Computed values

HSE06 predicts that Tl2RuF6 (C2/m) has a theoretical band gap of 2.4 eV.
r2SCAN+rVV10 predicts that MgNa4Br6 (No. 9) has a theoretical band gap of 4.7 eV.
HSE06 predicts that MgBa2SbO6 (No. 166) has a theoretical band gap of 0.0 eV.
r²SCAN gives CaSc3Fe (Pm-3m) a theoretical band gap of 0.0 eV.
HSE06 predicts that AcBa2SbO6 (No. 12) has a theoretical band gap of 5.3 eV.
r²SCAN predicts that Sn4Pt3MgLa2 (No. 115) has a theoretical band gap of 0.0 eV.
HSE06 predicts that TlF (No. 129) has a theoretical band gap of 3.6 eV.
HSE06 gives Eu2K5Si4O13F (No. 11) a theoretical band gap of 3.4 eV.